First-principles data

gaseous CH2(SiMe3)2, name: bis(trimethylsilyl)methane / binary-encounter-Bethe (BEB) theory on G0W0 levels//ωB97X-D3(BJ) (remark: not checked against measurements) / total electron-impact ionization cross section at 10 eV: 0.00206 Å² / total electron-impact ionization cross section at 12 eV: 0.922 Å² / total electron-impact ionization cross section at 15 eV: 3.94 Å² / total electron-impact ionization cross section at 20 eV: 11.3 Å² / total electron-impact ionization cross section at 30 eV: 21.2 Å² / total electron-impact ionization cross section at 50 eV: 28.5 Å²
gaseous Si(OH)(OtBu), name: (tert-butoxo)(hydroxo)silicon / binary-encounter-Bethe (BEB) theory on G0W0 levels//ωB97X-D3(BJ) (remark: not checked against measurements) / total electron-impact ionization cross section at 10 eV: 0.137 Å² / total electron-impact ionization cross section at 12 eV: 0.650 Å² / total electron-impact ionization cross section at 15 eV: 2.32 Å² / total electron-impact ionization cross section at 20 eV: 6.35 Å² / total electron-impact ionization cross section at 30 eV: 12.3 Å² / total electron-impact ionization cross section at 50 eV: 17.2 Å²
gaseous SnH2Me, name: dihydrido(methyl)tin / binary-encounter-Bethe (BEB) theory on G0W0 levels//ωB97X-D3(BJ) (remark: not checked against measurements) / total electron-impact ionization cross section at 10 eV: 0.353 Å² / total electron-impact ionization cross section at 12 eV: 0.920 Å² / total electron-impact ionization cross section at 15 eV: 2.19 Å² / total electron-impact ionization cross section at 20 eV: 4.45 Å² / total electron-impact ionization cross section at 30 eV: 7.13 Å² / total electron-impact ionization cross section at 50 eV: 8.66 Å²
gaseous PtCl2(cod), name: dichloro(1,5-cyclooctadiene)platinum / binary-encounter-Bethe (BEB) theory on Hartree-Fock orbitals with an ωB97M-V threshold (remark: not checked against measurements) / total electron-impact ionization cross section at 10 eV: 0.332 Å² / total electron-impact ionization cross section at 12 eV: 1.57 Å² / total electron-impact ionization cross section at 15 eV: 4.52 Å² / total electron-impact ionization cross section at 20 eV: 10.7 Å² / total electron-impact ionization cross section at 30 eV: 20.0 Å² / total electron-impact ionization cross section at 50 eV: 28.1 Å²
gaseous SiF2(SMe), name: difluoro(methanethiolato)silicon / binary-encounter-Bethe (BEB) theory on G0W0 levels//ωB97X-D3(BJ) (remark: not checked against measurements) / total electron-impact ionization cross section at 10 eV: 0.0863 Å² / total electron-impact ionization cross section at 12 eV: 0.548 Å² / total electron-impact ionization cross section at 15 eV: 1.54 Å² / total electron-impact ionization cross section at 20 eV: 3.78 Å² / total electron-impact ionization cross section at 30 eV: 7.44 Å² / total electron-impact ionization cross section at 50 eV: 10.6 Å²
gaseous V(NtBu)Br3, name: tribromo(tert-butylimido)vanadium / binary-encounter-Bethe (BEB) theory on Hartree-Fock orbitals with an ωB97M-V threshold (remark: not checked against measurements; its ionization threshold is unsure) / total electron-impact ionization cross section at 10 eV: 0.0553 Å² / total electron-impact ionization cross section at 12 eV: 0.835 Å² / total electron-impact ionization cross section at 15 eV: 3.76 Å² / total electron-impact ionization cross section at 20 eV: 9.81 Å² / total electron-impact ionization cross section at 30 eV: 18.0 Å² / total electron-impact ionization cross section at 50 eV: 24.6 Å²
gaseous ScCl2(NMe2), name: dichloro(dimethylamido)scandium / binary-encounter-Bethe (BEB) theory on Hartree-Fock orbitals with an ωB97M-V threshold (remark: not checked against measurements) / total electron-impact ionization cross section at 10 eV: 0.174 Å² / total electron-impact ionization cross section at 12 eV: 0.486 Å² / total electron-impact ionization cross section at 15 eV: 2.31 Å² / total electron-impact ionization cross section at 20 eV: 6.26 Å² / total electron-impact ionization cross section at 30 eV: 11.6 Å² / total electron-impact ionization cross section at 50 eV: 16.0 Å²
gaseous SiEt2Cl, name: chlorodiethylsilicon / binary-encounter-Bethe (BEB) theory on G0W0 levels//ωB97X-D3(BJ) (remark: not checked against measurements) / total electron-impact ionization cross section at 10 eV: 0.298 Å² / total electron-impact ionization cross section at 12 eV: 0.778 Å² / total electron-impact ionization cross section at 15 eV: 2.92 Å² / total electron-impact ionization cross section at 20 eV: 7.50 Å² / total electron-impact ionization cross section at 30 eV: 13.8 Å² / total electron-impact ionization cross section at 50 eV: 18.5 Å²
gaseous YCl2(NMe2), name: dichloro(dimethylamido)yttrium / binary-encounter-Bethe (BEB) theory on Hartree-Fock orbitals with an ωB97M-V threshold (remark: not checked against measurements) / total electron-impact ionization cross section at 10 eV: 0.256 Å² / total electron-impact ionization cross section at 12 eV: 0.623 Å² / total electron-impact ionization cross section at 15 eV: 2.80 Å² / total electron-impact ionization cross section at 20 eV: 6.96 Å² / total electron-impact ionization cross section at 30 eV: 12.5 Å² / total electron-impact ionization cross section at 50 eV: 17.0 Å²
gaseous Ta(NtBu)Br3, name: tribromo(tert-butylimido)tantalum / binary-encounter-Bethe (BEB) theory on G0W0 levels//ωB97X-D3(BJ) (remark: not checked against measurements) / total electron-impact ionization cross section at 10 eV: 0.0686 Å² / total electron-impact ionization cross section at 12 eV: 1.12 Å² / total electron-impact ionization cross section at 15 eV: 5.46 Å² / total electron-impact ionization cross section at 20 eV: 13.0 Å² / total electron-impact ionization cross section at 30 eV: 22.8 Å² / total electron-impact ionization cross section at 50 eV: 29.8 Å²
gaseous Ni(OH)(dmamp), name: (1-dimethylamino-2-methyl-2-propoxo)(hydroxo)nickel / binary-encounter-Bethe (BEB) theory on G0W0 levels//ωB97X-D3(BJ) (remark: not checked against measurements) / total electron-impact ionization cross section at 10 eV: 0.154 Å² / total electron-impact ionization cross section at 12 eV: 0.947 Å² / total electron-impact ionization cross section at 15 eV: 3.09 Å² / total electron-impact ionization cross section at 20 eV: 8.23 Å² / total electron-impact ionization cross section at 30 eV: 16.2 Å² / total electron-impact ionization cross section at 50 eV: 23.6 Å²
gaseous ZnMe(OEt), name: ethoxo(methyl)zinc / binary-encounter-Bethe (BEB) theory on G0W0 levels//ωB97X-D3(BJ) (remark: not checked against measurements) / total electron-impact ionization cross section at 10 eV: 0.0400 Å² / total electron-impact ionization cross section at 12 eV: 0.509 Å² / total electron-impact ionization cross section at 15 eV: 1.70 Å² / total electron-impact ionization cross section at 20 eV: 4.49 Å² / total electron-impact ionization cross section at 30 eV: 8.73 Å² / total electron-impact ionization cross section at 50 eV: 12.5 Å²
gaseous WO2(NEt2)2, name: bis(diethylamido)dioxotungsten / binary-encounter-Bethe (BEB) theory on G0W0 levels//ωB97X-D3(BJ) (remark: not checked against measurements) / total electron-impact ionization cross section at 10 eV: 0.299 Å² / total electron-impact ionization cross section at 12 eV: 1.10 Å² / total electron-impact ionization cross section at 15 eV: 4.35 Å² / total electron-impact ionization cross section at 20 eV: 12.2 Å² / total electron-impact ionization cross section at 30 eV: 23.7 Å² / total electron-impact ionization cross section at 50 eV: 33.5 Å²
gaseous ZrF2Cl, name: chlorodifluorozirconium / binary-encounter-Bethe (BEB) theory on G0W0 levels//ωB97X-D3(BJ) (remark: not checked against measurements) / total electron-impact ionization cross section at 10 eV: 0.218 Å² / total electron-impact ionization cross section at 12 eV: 0.434 Å² / total electron-impact ionization cross section at 15 eV: 1.32 Å² / total electron-impact ionization cross section at 20 eV: 3.47 Å² / total electron-impact ionization cross section at 30 eV: 6.43 Å² / total electron-impact ionization cross section at 50 eV: 9.04 Å²
gaseous Pt(O2CH)2, name: bis(formato)platinum / binary-encounter-Bethe (BEB) theory on G0W0 levels//ωB97X-D3(BJ) (remark: not checked against measurements) / total electron-impact ionization cross section at 10 eV: 0.0697 Å² / total electron-impact ionization cross section at 12 eV: 0.721 Å² / total electron-impact ionization cross section at 15 eV: 2.34 Å² / total electron-impact ionization cross section at 20 eV: 5.46 Å² / total electron-impact ionization cross section at 30 eV: 10.4 Å² / total electron-impact ionization cross section at 50 eV: 15.0 Å²
gaseous P(tBu), name: (tert-butyl)phosphorus / binary-encounter-Bethe (BEB) theory on G0W0 levels//ωB97X-D3(BJ) (remark: not checked against measurements) / total electron-impact ionization cross section at 10 eV: 0.261 Å² / total electron-impact ionization cross section at 12 eV: 0.983 Å² / total electron-impact ionization cross section at 15 eV: 2.67 Å² / total electron-impact ionization cross section at 20 eV: 6.33 Å² / total electron-impact ionization cross section at 30 eV: 11.4 Å² / total electron-impact ionization cross section at 50 eV: 15.2 Å²